{"compound": "Sr₂NbO₄", "space_group": "I4/mmm, no. 139", "system": "indium substituting for niobium, 1/5 substitution", "method": "WC", "DOS near EF (about ±0.4 eV) [states/eV per atom]": 0.266}
{"compound": "Sr3RuSb2O6", "space_group": "P-3m1", "method": "HSE06 hybrid DFT", "DOS near EF (about ±0.4 eV) [states/eV per atom]": 0.211}